WCr4Al (space group F-43m) | AM05 | density of states within about 0.4 eV of the Fermi level 0.703 states/eV per atom
Mo2AsS2 (space group P21/m), (010) surface, 7.9 Å film | HSE | calculated band gap 0.00 eV
ordered Mg0.75Zn0.25O (space group P4/nmm), (100) surface, 6.0 Å thick film | rVV10 | electron affinity 3.66 eV
Nb4V2CN5 (space group P3m1), neutral O_i, cell size N_atoms = 48 | r2SCAN+D3(BJ)-ATM | density of states within about 0.4 eV of the Fermi level 0.312 states/eV per atom
Nb3TiC2Ge2 (space group P3m1), neutral Ti_i, 32-atom simulation cell, with respect to the elemental phases | GGA-PBEsol | formation energy 1.88 eV
Hf2ZrV2Se10 (space group C2/m), free-standing 2D crystal, N = 2 layers | r2SCAN+D3(BJ) | magnetic moment 0.16 μB/atom
VMoSi4 (space group Cmme) | BEEF-vdW | density of states within about 0.4 eV of the Fermi level 0.324 states/eV per atom
MnZnFe4O8 (space group F-43m), Pt_Fe, substitution level 1/8 | DFT-LDA | largest spin moment on one atom 4.044 μB
ordered Cs0.5Rb0.5Cd0.5Hg0.5Sb (space group P3m1), neutral V_Rb, cell size N_atoms = 24 | GGA-PBEsol (remark: doubtful) | net spin moment of the cell 0.290 μB | largest spin moment on one atom 0.027 μB
K2MgGeS4 (space group C2), (100) surface, 7.1 Å thick film | WC | ionization potential 4.45 eV
Ag3Cu (space group P4/nmm), Au_Ag (site 3 of 3), substitution level 1/24 | PET-OMat-S (machine-learned potential) | substitution energy -0.32 eV
Ti3C2Si MAX phase, Nb_Si, substitution level 1/8 | PET-OMat-S (machine-learned potential) | substitution energy 1.91 eV
ordered Sr0.8Ca0.2S (space group I4/mmm) | mBEEF (remark: doubtful) | electron effective mass 0.45 m_e
Zr4Ti3N7 (space group P-1), Fe_Ti (site 2 of 2), substitution level 1/6 | DFT-LDA | density of states within about 0.4 eV of the Fermi level 0.379 states/eV per atom | spin polarisation near the Fermi level -9.79 % | net spin moment of the cell 3.284 μB | largest spin moment on one atom 3.225 μB
RuSn4 (space group Ccce), (010) surface, 11.8 Å thick film | MS0 | density of states within about 0.2 eV of the Fermi level 0.707 states/eV per atom
KNa2LaCl6 (space group R3), neutral V_Cl (site 2 of 2), 30-atom simulation cell, with respect to the elemental phases | SCAN (remark: doubtful: it includes the strain energy of another functional's geometry) | formation energy 4.67 eV
BaLaPd2Ga2 (space group P-3m1) | BEEF-vdW | density of states within about 0.2 eV of the Fermi level 0.740 states/eV per atom
ordered AlAs0.5Sb0.5 (space group P3m1), (11-20) surface, 6.3 Å thick film | r²SCAN | calculated smallest direct gap 0.997 eV
CsCl-type RhIn, Ta_Rh, doped with 6.25% tantalum | GGA-PBEsol | density of states within about 0.4 eV of the Fermi level 0.537 states/eV per atom
YHOSe (space group P2_1/m) | r²SCAN | electron effective mass 1.51 m_e
La2Y3Bi4Sb (space group Imm2) | r²SCAN | density of states within about 0.4 eV of the Fermi level 0.127 states/eV per atom | energy of mixing from La5Bi4Sb and Y5Bi4Sb in the Immm structure 19.59 meV/atom
SiTe (space group R-3m), Ni_Si, substitution level 1/14 | rVV10 | substitution energy -0.03 eV
Y2Au2Zn3 (space group C2/m) | MS-PBEl | density of states within about 0.4 eV of the Fermi level 0.539 states/eV per atom
Ta4Pt5Zn (space group P4/mmm) | r²SCAN | density of states within about 0.4 eV of the Fermi level 0.467 states/eV per atom
HfZr2TiN4 (space group P4mm), (110) surface, 11.2 Å film | GGA-PBEsol | work function 2.46 eV
AgCu9 (space group C2/m), (010) surface, 5.4 Å thick film | r²SCAN | work function 4.56 eV
KAgRuCl6 (space group P312), neutral He interstitial, 27-atom cell | HSE | calculated gap between filled and empty levels 1.232 eV | net spin moment of the cell 6 μB | largest spin moment on one atom 1.512 μB
Ti3Ir2Zn3 (space group P-62m) | r²SCAN | formation energy -0.57 eV/atom
Zr7C3N4 (space group C2/m) | r²SCAN | density of states within about 0.4 eV of the Fermi level 0.252 states/eV per atom
HfCuGe2 (space group P4/nmm), (100) surface, 9.4 Å film | HISS+SOC | work function 4.52 eV
TaW3S5Se3 (space group Pm), neutral V_S (site 2 of 5), 24-atom simulation cell, with respect to the elemental phases | PET-MAD-S 1.6 (machine-learned potential) (remark: doubtful: it includes the strain energy of another functional's geometry) | formation energy 3.73 eV
ordered Zr0.5Ti0.5PdCuIn (space group P-4m2), Cd_In (14-fold site), substitution level 1/8 | GGA-PBEsol | density of states within about 0.4 eV of the Fermi level 0.504 states/eV per atom